Simulation summary

formula	system	theory	remark	O 1s XPS shift due to final-state effects, measured from the substrate's own peak [eV]
ZnO(0001) (wurtzite, hydroxylated, 5.6 bridging OH/nm²)	O atom (in C2H7O3Sn; bonded to H and Sn) of the adsorbed product of the step O-Sn(OMe)3* + H2O → O-Sn(OH)(OMe)2* + MeOH (earlier: Sn(OMe)4 monomer binds at O-H and loses OMe as MeOH), coverage 0.92 per nm²	r²SCAN ΔSCF on r²SCAN+rVV10 geometries	its lab check passed, but had no case like this; the slab has an unscreened polarization field; the product may have lower forms	1.46